Calculated properties

Mo (Im-3m), F-N pair (F off-centre on a vacant Mo site and interstitial N), 108-site supercell, 2.66 Å apart, sharing no host neighbours, F beside 4 Mo, N beside 5 Mo by r2SCAN -> nearest N–Mo separation 1.92 Å